crystal & system & method & remark & C_Q(¹¹⁵In) [MHz] \\
\hline
amorphous In-Ga-Zn oxide (In:Ga:Zn = 3:1:1) & In atom (bonded to 6 O; 3.24 Å from the defect) at interstitial H (charge +1; as a hydroxyl; nearest metals Ga at 2.4 Å, Zn at 2.4 Å, Zn at 2.7 Å, In at 3.0 Å and In at 3.2 Å) & LAK on r²SCAN geometries & such values missed their lab check, which had only other elements; a learned potential made the glass & 228 \\